Simulation summary

Crystal & Space group & System & Method & Remark & Result & lab value \\
\hline
C$_{14}$H$_{18}$Br$_2$At$_2$N$_2$ & P-1 & -0.75% uniaxial strain along [100] & B1WC & - & calculated minimum direct band gap 3.488 eV & - \\
BiScO$_4$ & Cmmm & at 2 GPa & hybrid DFT (HSE06) & - & calculated bandgap energy 2.0 eV & - \\
hexagonal tricobalt nitride & - & -1.6% biaxial strain in the (10-10) plane & DFT (r2SCAN) & - & average DOS within approximately ±0.2 eV of the Fermi level 0.917 states/eV per atom; spin polarisation of the electronic states near the Fermi level -64.14 %; max. atomic spin moment m$_s$ 1.306 μ_B & - \\
Cu$_6$TaTi$_2$ & P6/mmm & at 6 GPa & DFT (r2SCAN) & - & cell parameter a 7.244 Å; unit-cell parameter c 2.529 Å; ρ$_{calc}$ 9.506 g/cm³; average nearest-neighbor distance 2.436 Å; d$_{min}$(Cu–first shell) 2.389 Å; longest Cu bond length in the first coordination shell 2.737 Å & - \\
GaInO3 & P2/m & - & hybrid DFT (HSE06) & - & calculated bandgap energy 2.3 eV & GaInO3 (β-Ga2O3 type, C2/m): band gap = 3.3 eV (approximate) \\
PtTi$_3$Si$_4$ & Pm & -1.5% uniaxial strain along [001] & DFT (r2SCAN) & - & cell parameter a 4.944 Å; unit cell dimension b 3.732 Å; unit-cell parameter c 6.363 Å; ρ$_{calc}$ 6.383 g/cm³; average nearest-neighbor distance 2.470 Å; d$_{min}$(Si–first shell) 2.424 Å & - \\
SiSb$_2$Te$_4$ & R3m & R3m order with 10% unlike pairs & rev-vdW-DF2 & - & formation energy per atom 0.0 eV/atom & - \\
GaInAu$_2$S$_4$ & I-42m & - & PET-MAD-S 1.6+D3(BJ) (machine-learned potential) & - & lowest ω$_{opt}$(Γ) (< 0 if imaginary) -55.27 cm-1 & - \\
Fe$_4$CrV & F-43m & - & BEEF-vdW & doubtful & formation energy per atom 0.1 eV/atom & - \\
Pb$_2$SnTeO$_4$Br$_2$ & Amm2 & +2.4% biaxial strain in the (100) plane & MS-PBEl & - & calculated minimum direct band gap 1.778 eV & - \\
CuAg$_7$ & R-3m & -1% biaxial strain in the (0001) plane & DFT-PBEsol & - & V/N 16 A^3/atom & - \\
Fe$_2$RuCa$_3$O$_9$ & P4/mmm & - & SevenNet-0 (machine-learned potential) & - & bulk modulus B$_0$ 135 GPa & - \\